DFT results

perovskite modification of LaAlO3, (110) film at 0% biaxial strain, space group C2/c, pseudocubic axes a ≤ b by PBEsol (remark: not checked against measurements; its symmetry isn't settled) -> a-axis lattice constant 3.777 angstrom, lattice parameter b 3.777 angstrom, c lattice parameter 3.779 angstrom, V/Z 53.91 Å³, mean angle subtended at a shared anion by adjacent octahedral cations 168.2 deg, maximum deviation of the cell angles from 90° 0.2 deg
SiO2-capped Si0.75Ge0.25(001) pseudomorphically strained to silicon, Si atom (bonded to 3 O at 1.62 to 1.65 Å and 1 Si at 2.59 Å; 1.3 Å from the defect's centre; 1.2 Å into the amorphous SiO2 from the interface) at an O vacancy (charge 0; 0.7 Å into the amorphous SiO2 from the interface) in a stack by r²SCAN ΔSCF on HSE06 geometries (remark: atoms' shifts narrowly missed their lab check; one small model of the interface; the alloy is an ordered stand-in; the frozen core made Si's shifts 12% too large in test molecules) -> Si 2p core-level shift relative to the same atom in the defect-free structure -1.00 eV
a single W adatom on Ru(0001) under 3% of biaxial compression by transition-state theory on PBEsol with r²SCAN+rVV10's prefactor (remark: not checked against measurements) -> per-path rate constant for hopping in the lowest-barrier direction at 25 °C 84 s⁻¹, per-path rate constant for hopping in the lowest-barrier direction at 100 °C 11000 s⁻¹, per-path rate constant for hopping in the lowest-barrier direction at 250 °C 2.7e+06 s⁻¹, per-path rate constant for hopping in the lowest-barrier direction at 400 °C 5.7e+07 s⁻¹
bare NiSi(010), in the setting Pnma, whose b is the shortest axis, surface Ni atom (bonded to 4 Si, and to C of the adsorbate; 0.3 Å above the adsorbate-free surface's top heavy atom; one of 2 alike) beside intact adsorbed W(CO)6, coverage 0.89 per nm² by RPBE ΔSCF on r²SCAN+rVV10 geometries (remark: its lab check passed, but had no case like this; the thin slab distorts; the surface is metastable, as it has a lower form; its calibration, in a metal, may not carry over; a bond of the surface opens) -> Ni 2p3/2 XPS peak position on a Fermi-referenced binding-energy scale calibrated with one measured line 853.35 eV